Calculated properties

| Compound | Space group | System | Method | Remark | ΔE_f [eV] |
|---|---|---|---|---|---|
| MnP-type PdSi | - | neutral Si vacancy (V_Si), Si-rich limit, 32-atom supercell | PET-OMat-S (machine-learned potential) | - | 0.7 |
| Al3 Ga3 P1 Sb5 | P3m1, #156 | neutral Al vacancy (V_Al) (site 1 of 3), relative to the pure elements, supercell of 36 atoms | DFT (LDA) | doubtful | 2.1 |
| ordered Ga0.5Al0.5N | P3m1, #156 | neutral Al vacancy (V_Al), relative to the pure elements, supercell of 36 atoms | DFT (PBE) | - | 8.9 |
| HfSnS4 | Imma | neutral Hf-on-Sn antisite, 24-atom cell, from the pure elements | PET-OMat-S+D3(BJ) (machine-learned potential) | - | -3.6 |
| As1 Ga3 Sb2 | P3m1, #156 | neutral As-on-Ga antisite (As_Ga) (next to 3 As and 1 Sb), relative to the pure elements, supercell of 24 atoms | PET-OMat-S (machine-learned potential) | - | 1.3 |
| Mo6 S8 Sb1 | R-3, #148 | neutral interstitial O (O_i), relative to the pure elements, supercell of 30 atoms | DFT (PBEsol) | - | -0.6 |
| Al1 Ga5 P6 | P3m1, #156 | neutral Ga-on-P antisite (Ga_P) (site 2 of 6), relative to the pure elements, supercell of 36 atoms | PBEsol+D3(BJ) | doubtful: it includes the strain energy of another functional's geometry | 2.3 |
| K2Se3 | Cc | neutral Se interstitial, 30-atom cell, K-rich | DFT (LDA) | - | 2.3 |
| Cu3Au-type Pd3Sn | - | neutral native Sn interstitial (Sn_i), Pd-rich limit, 32-atom supercell | PET-OMAD-S (machine-learned potential) | - | 6.6 |
| ordered Mg0.5Cd0.5Te | R3m, #160 | neutral Mg-on-Cd antisite (Mg_Cd), relative to the pure elements, supercell of 28 atoms | PW91 | doubtful: it includes the strain energy of another functional's geometry | -1.0 |
| Ga1 Mg1 O4 Sc1 | R3m, #160 | neutral Sc-on-Mg antisite (Sc_Mg), relative to the pure elements, supercell of 28 atoms | PET-OMat-S+D3(BJ) (machine-learned potential) | - | -1.0 |
| N3 Nb2 Ta1 | P-6m2, #187 | neutral Nb vacancy (V_Nb), relative to the pure elements, supercell of 24 atoms | DFT (PBEsol) | - | 4.1 |
| Al1 As3 Ga2 | P21, #4 | neutral Al vacancy (V_Al), relative to the pure elements, supercell of 24 atoms | r²SCAN+D4 | doubtful: it includes the strain energy of another functional's geometry | 4.2 |
| S1 Se1 Sn1 | P3m1, #156 | neutral S vacancy (V_S) (site 2 of 2), relative to the pure elements, supercell of 24 atoms | PBE+D3(BJ) | - | 1.8 |
| ordered Hf0.5Ti0.5O2 | P21, #4 | neutral O vacancy (V_O) (site 1 of 4), relative to the pure elements, supercell of 24 atoms | MACE-MPA-0 (machine-learned potential) | - | 4.8 |
| Co6 Mo1 Ti1 | P-6m2, #187 | neutral interstitial H (H_i), relative to the pure elements, supercell of 24 atoms | DFT (PBEsol) | - | -0.1 |
| Mg2ZnO3 | P-3m1 | neutral Mg-on-Zn antisite, 24-atom cell, from the pure elements | LAK | doubtful: it includes the strain energy of another functional's geometry | -2.8 |
| P1 Sn1 Sr1 | P4/nmm, #129 | neutral native Sn interstitial (Sn_i), relative to the pure elements, supercell of 24 atoms | DFT (PBEsol) | - | 1.5 |
| As2 Hf1 Mo1 | Imm2, #44 | neutral As vacancy (V_As) (next to 4 Hf and 2 Mo), relative to the pure elements, supercell of 36 atoms | DFT (PBEsol) | - | 3.6 |
| ordered Si0.5Ge0.5 | C2/m, #12 | neutral Si vacancy (V_Si) (site 2 of 3), Si-rich limit, 36-atom supercell | SevenNet-0 (machine-learned potential) | - | 2.1 |
| In2SeS | R3m | neutral In interstitial, 28-atom cell, from the pure elements | r²SCAN+D4 | doubtful: it includes the strain energy of another functional's geometry | 2.1 |
| wurtzite MgO | P63mc | neutral Mg vacancy, 36-atom cell, O-rich | DFT (r2SCAN) | - | 3.6 |
| ordered Mg0.375Cd0.625Se0.25Te0.75 | R3m, #160 | neutral Mg-on-Cd antisite (Mg_Cd) (site 2 of 5), relative to the pure elements, supercell of 48 atoms | PET-OMat-S (machine-learned potential) | - | -0.9 |
| Al2SeS | P-6m2 | neutral Al-on-Se antisite, 32-atom cell, from the pure elements | PBE+D3(BJ) | - | 4.1 |